Compound	Symmetry	System	Method	Result
V6MnCo	Cmmm	+1.5% biaxial strain in the (010) plane, other dimensions held	DFT-HSE06	DOS within ~0.4 eV of EF 0.678 states/eV per atom; strain energy 9.386 meV per atom; average in-plane stress (σxx + σyy)/2 (tensile > 0) 7.962 GPa
Al4Ga2As3N3	P3m1	-	vdW-DF-C09	DOS within ~0.4 eV of EF 0.095 states/eV per atom
Zn2NiCoSc2	Pmna	-	DFT-PBEsol	DOS within ~0.4 eV of EF 0.795 states/eV per atom; E − E(Pmma ordering) -0.618 meV per atom
Al2CuCoRu2Ti2	I-4	-	r2SCAN+rVV10	DOS within ~0.4 eV of EF 0.418 states/eV per atom; energy measured from that of the P-4m2 ordering with an unlike-pair fraction of 100% -12.01 meV per atom
Ga2Ca5P4	Cmce	at p = 8 GPa	DFT-r2SCAN	DOS within ~0.4 eV of EF 0.170 states/eV per atom
WS3	P-421m	-	DFT (LDA)	DOS within ~0.4 eV of EF 0.625 states/eV per atom
NiMnSrGe2	F222	F222 atomic arrangement	SOGGA	DOS within ~0.4 eV of EF 0.721 states/eV per atom; spin polarization ratio near the Fermi energy -7.45 %; maximum site-projected spin moment 3.282 μB
ordered La2GeS0.5Se0.5	Cmmm	-	DFT-HSE06	DOS within ~0.4 eV of EF 0.221 states/eV per atom
HfCu2Te3	P21/m	-	DFT (LDA)	DOS within ~0.4 eV of EF 0.136 states/eV per atom
Al8Y3Ca	R3m	-3% equibiaxial strain in (0001)	DFT-HSE06	DOS within ~0.4 eV of EF 0.411 states/eV per atom
CuCo6Ti5	Immm	[001] axis strained uniaxially by +1.5%	DFT-PBEsol	DOS within ~0.4 eV of EF 0.940 states/eV per atom; strain energy 0.991 meV per atom; uniaxial stress σ (positive in tension) 1.617 GPa
cubic ScB12	-	-	DFT-HSE06	DOS within ~0.4 eV of EF 0.068 states/eV per atom
FeTi2F9	P-3m1	-	TM	DOS within ~0.4 eV of EF 0.462 states/eV per atom; spin polarization ratio near the Fermi energy -96.52 %; maximum site-projected spin moment 3.717 μB
AlIn5P2As4	P4mm	under uniaxial strain of +2% in the [110] direction, other dimensions fixed	DFT-PBEsol	DOS within ~0.4 eV of EF 0.465 states/eV per atom; strain energy 3.600 meV per atom; uniaxial stress σ (positive in tension) 2.699 GPa
Ga2ZnY3	I4/mmm	-	DFT-PBEsol	DOS within ~0.4 eV of EF 0.593 states/eV per atom
TiTe2	C2/m	-	rev-vdW-DF2	DOS within ~0.4 eV of EF 0.538 states/eV per atom